Calculations on BaTa2O6 (space group Pbam) with HISS yield an electron effective mass of 1.47 m_0. Calculations on SrMo2O4 (space group I41/amd) with r²SCAN yield a volumetric mass density of 6.245 g cm⁻³, an average nearest-neighbour interatomic distance of 2.165 angstrom, a unit-cell edge length a of 7.011 angstrom, a c of 7.433 angstrom and an average of the 4 shortest interatomic distances from the Sr site of 2.377 angstrom. With LDA, we obtain for V4TeSe (space group Imma) a formation energy per atom of -0.31 eV atom⁻¹. With r2SCAN-L, we obtain for Al4Pt2GaGe (space group P-6m2) a DOS within ~0.2 eV of EF of 0.262 states/eV per atom. Calculations on NbW4Mo (space group Amm2) with LDA yield a DOS within ~0.4 eV of EF of 0.462 states/eV per atom. With GGA-PBEsol, we obtain for Ti3Rh2Ag (space group P4/mmm) (remark: without LO-TO splitting) a highest Γ-point phonon frequency of 285 1/cm. With rVV10, we obtain for Hf2ZrS2Se4 (space group C2/m) (-3% biaxial strain in the (001) plane, other dimensions held) a strain energy Es of 14.37 meV per atom and an average in-plane stress (tensile positive) of -3.344 GPa. With r²SCAN, we obtain for CaLaAuIn (space group F-43m) a volumetric mass density of 7.394 g cm⁻³, an average nearest-neighbour interatomic distance of 3.296 angstrom, a unit-cell edge length a of 7.611 angstrom and an average of the 8 shortest interatomic distances from the In site of 3.296 angstrom. Calculations on Ga2AlP2As (space group Cm) with GFN1-xTB (tight binding) yield a Debye temperature (elastic) of 355.9 K. Calculations on CdZn2S2Te (space group P3m1) with GGA-PBEsol yield a lowest zone-centre optic mode frequency (negative when imaginary) of 42.42 1/cm, an orientation-averaged phonon thermal conductivity at 300 K of 8.364 W/m-K, a lattice contribution to the thermal conductivity normal to the c axis at 300 K of 8.588 W/m-K, a lattice thermal conductivity κL along c at 300 K of 7.917 W/m-K and a direction-averaged lattice contribution to the thermal conductivity at 300 K with every element isotopically pure of 8.658 W/m-K. With r²SCAN, we obtain for NiPdIn2 (space group P4/mmm) a bulk modulus K of 135 GPa. With GGA-PBEsol, we obtain for RbRhTe2 (space group R-3m) a mean atomic volume of 28.6 Å3/atom.